Computed values

[r2SCAN] Re3Ti3Ge2Si (P-62m, #189): shear modulus of elasticity = 129 GPa, Young modulus = 327 GPa
[r2SCAN+rVV10] WXe2Cl6 (Fm-3m): shear modulus of elasticity = 1 GPa, Young modulus = 3 GPa
[PBE] CrN (chromium nitride) (R-3m, #166): shear modulus of elasticity = 216 GPa, Young modulus = 537 GPa; vs measured: CrN (B1-NaCl, Fm-3m): Young's modulus = 400 GPa
[r2SCAN+rVV10] Tl2PdSe2 (thallium palladium selenide) (Pbam, #55): shear modulus of elasticity = 11 GPa, Young modulus = 31 GPa
[r2SCAN+rVV10] RbZn4As3 (rubidium zinc arsenide) (R-3m, #166): shear modulus of elasticity = 30 GPa, Young modulus = 75 GPa
[r2SCAN+U] Ba2InUO6 (Fm-3m): shear modulus of elasticity = 68 GPa, Young modulus = 174 GPa
[r2SCAN] Pb2GaTaO6 (lead gallium tantalum oxide) (Fm-3m, #225), NM calculation: shear modulus of elasticity = 89 GPa, Young modulus = 231 GPa
[r2SCAN] KNi2Ge2 (potassium nickel germanide) (I4/mmm, #139): shear modulus of elasticity = 9 GPa, Young modulus = 24 GPa
[r2SCAN] Re2Al3Si (rhenium aluminum silicide) (C2, #5), NM calculation: shear modulus of elasticity = 109 GPa, Young modulus = 280 GPa
[r2SCAN] LiNiN (lithium nickel nitride) (P-6m2, #187): shear modulus of elasticity = 32 GPa, Young modulus = 84 GPa
[PBE] PrAl2Si2 (P-3m1): shear modulus of elasticity = 39 GPa, Young modulus = 100 GPa
[r2SCAN] Be2Co6TaHfB2 (P6/mmm, #191): shear modulus of elasticity = 95 GPa, Young modulus = 247 GPa
[r2SCAN+rVV10] β-Rb2C2O4: shear modulus of elasticity = 11 GPa, Young modulus = 29 GPa
[r2SCAN] gamma-P3N5 (Imm2, #44): shear modulus of elasticity = 112 GPa, Young modulus = 246 GPa
[r2SCAN+rVV10] Rb5Nb4VO15 (rubidium niobium vanadium oxide) (P4, #75): shear modulus of elasticity = 27 GPa, Young modulus = 70 GPa
[r2SCAN] EuB6 (europium boride) (Pm-3m, #221): shear modulus of elasticity = 116.2 GPa, Young modulus = 280 GPa